Calculated properties

Nb2 S3 Se2 Sn2 Te3 (Cm) | hybrid DFT (HSE06) (remark: doubtful: it includes the strain energy of another functional's geometry) | ΔH_mix relative to NbSnS3Se (Pm) and NbSnTe3Se (Pm) 15.81 meV/atom
Nb2 S1 Se2 Sn2 Te5 (Cm) | PET-OMat-S (machine-learned potential) (remark: doubtful: it includes the strain energy of another functional's geometry) | ΔH_mix relative to NbSnS3Se (Pm) and NbSnTe3Se (Pm) 11.85 meV/atom